Q: What does DFT (PBEsol) give for a (110)-oriented surface of Nb3In in P4/mmm, tetragonal (12.0 Å thick film)?
A: The surface energy per unit area is 1.99 J/m².

Task: estimate the WC result for a (100)-oriented surface of AgIn2AsSe2 in I-4m2, tetragonal (6.4 Å thick film) (remark: doubtful: it includes the strain energy of another functional's geometry).
Answer: surface energy per unit area 0.47 J/m²

Q: What does HSE06 hybrid DFT give for a (100)-oriented surface of Ti7Rh in Immm, orthorhombic (7.7 Å thick film) (remark: doubtful: it includes the strain energy of another functional's geometry)?
A: The surface energy per unit area is 2.11 J/m².

Task: estimate the DFT-LDA result for the (100) surface of Au4GaSnSb2 in I4/mmm (8.4 Å film) (remark: doubtful: it includes the strain energy of another functional's geometry).
Answer: surface energy per unit area 0.67 J/m²

Task: estimate the PET-OMat-S (machine-learned potential) result for a (10-10)-oriented surface of IrCo2Pt in R-3m, rhombohedral (7.6 Å thick film).
Answer: surface energy per unit area 2.29 J/m²

Q: What does DFT (PBEsol) give for a (10-11)-oriented surface of SnSb3 in R-3m, rhombohedral (12.3 Å thick film) (remark: doubtful: the cells may differ in a second way, such as a distortion that only some of them made, so their differences needn't come from the stated change)?
A: The surface energy per unit area is 0.38 J/m².

Task: estimate the DFT-LDA result for a (100)-oriented surface of BaGa in I4/mmm, tetragonal (14.6 Å thick film) (remark: doubtful: it includes the strain energy of another functional's geometry).
Answer: surface energy per unit area 0.81 J/m²

Q: What does PET-OMat-S (machine-learned potential) give for a (100)-oriented surface of LaNiCuSi2 in P4/nmm, tetragonal (8.2 Å thick film)?
A: The surface energy per unit area is 1.32 J/m².

Task: estimate the optB88-vdW result for a (110)-oriented surface of MoRh3Zn2 in P4/mmm, tetragonal (6.0 Å thick film) (remark: doubtful: it includes the strain energy of another functional's geometry).
Answer: surface energy per unit area 2.36 J/m²

Task: estimate the r²SCAN+SOC result for a (110)-oriented surface of Nb5Pd4Au in P4/mmm, tetragonal (7.9 Å thick film) (remark: doubtful: it includes the strain energy of another functional's geometry).
Answer: surface energy per unit area 2.22 J/m²

Q: What does vdW-DF3-opt1 give for a (10-10)-oriented surface of BaTiV2O8 in P-3m1, trigonal (14.3 Å thick film) (remark: doubtful: it includes the strain energy of another functional's geometry)?
A: The surface energy per unit area is 1.29 J/m².

Q: What does MACE-MPA-0 (machine-learned potential) give for a (100)-oriented surface of Fe4Co3 in I4/mmm, tetragonal (7.0 Å thick film)?
A: The surface energy per unit area is 2.67 J/m².

Q: What does HSE06 hybrid DFT give for the (100) surface of PdGeBi in C2/m (8.8 Å film) (remark: doubtful: it includes the strain energy of another functional's geometry)?
A: The surface energy per unit area is 0.47 J/m².

Task: estimate the EAM (force field) result for a (11-20)-oriented surface of Co5NiCu in R3m, rhombohedral (3.7 Å thick film).
Answer: surface energy per unit area 2.20 J/m²

Q: What does vdW-DF2 give for a (001)-oriented surface of Ca4PdIn in C2/c, monoclinic (11.2 Å thick film) (remark: doubtful: it includes the strain energy of another functional's geometry)?
A: The surface energy per unit area is 0.68 J/m².

Task: estimate the PET-OMAD-S (machine-learned potential) result for the (010) surface of Rb2HOBr in P21/m (6.6 Å film).
Answer: surface energy per unit area 0.22 J/m²

Task: estimate the optPBE-vdW result for a (100)-oriented surface of ScRuNiSi2 in I-4m2, tetragonal (5.8 Å thick film) (remark: doubtful: it includes the strain energy of another functional's geometry).
Answer: surface energy per unit area 2.11 J/m²

Q: What does r2SCAN meta-GGA give for the (100) surface of Au2Zn2Al in Cmc21 (8.7 Å film)?
A: The surface energy per unit area is 1.12 J/m².

Experimentally, Fe (phase not stated) has a mean surface energy of 1.95 J/m² (solid-vapor surface).
Q: What does PBEsol+SOC give for the (10-10) surface of Fe in P6/mmm (4.5 Å film)?
A: The surface energy per unit area is 2.84 J/m².

Task: estimate the r²SCAN+D3(BJ)-ATM+SOC result for a (110)-oriented surface of Sc4TiSb5 in I4/mmm, tetragonal (11.5 Å thick film) (remark: doubtful: it includes the strain energy of another functional's geometry).
Answer: surface energy per unit area 0.70 J/m²

Task: estimate the SevenNet-l3i5 (machine-learned potential) result for the (11-20) surface of TiTaCN in R3m (4.6 Å film).
Answer: surface energy per unit area 2.87 J/m²

Q: What does r2SCAN meta-GGA give for a (001)-oriented surface of pyroxene CaZnGe2O6 (10.5 Å thick film)?
A: The surface energy per unit area is 0.94 J/m².

Q: What does DFT (PBEsol) give for a (100)-oriented surface of PtPd3 in I4/mmm, tetragonal (5.8 Å thick film)?
A: The surface energy per unit area is 2.02 J/m².

Task: estimate the SevenNet-0 (machine-learned potential) result for a (0001)-oriented surface of FeCu2Al4 in R-3m, rhombohedral (19.7 Å thick film).
Answer: surface energy per unit area 0.99 J/m²